{"formula": "reaction Ir(EtCp)(cod)* + H* → Ir(cod)* + EtCpH* on Ir(211)", "case": "EtCpH: 1-ethylcyclopentadiene, cod: 1,5-cyclooctadiene", "xc": "RPBE//rev-vdW-DF2", "remark": "this method puts whole depositions too far uphill; an adsorbate's ring lies on the surface, and has nearly left its metal", "reaction energy (each species adsorbed separately) [eV]": -2.36}
{"formula": "on Pt(111), the step SiHOC(CH3)(CHC(CH3)(O))(a) → acac(a) + SiH(a)", "case": "acac: acetylacetonate", "xc": "optB88-vdW//rev-vdW-DF2", "remark": "not checked against measurements", "reaction energy (each species adsorbed separately) [eV]": 0.78}